At the HSE06 level, SrBi$_2$O$_6$ (space group P$\bar{3}$1m, No. 162) shows a theoretical band gap of 2.77 eV. Experimentally, it has an optical gap of 2.0 eV (diffuse reflectance).
According to AFQMC on cohesion (with the RPA's size correction), Li$_2$MgBr$_4$ (space group Cmmm, No. 65) has an AFQMC cohesive energy of 3.29 eV/atom and a correlation share of E$_{coh}$ of 27.8 %.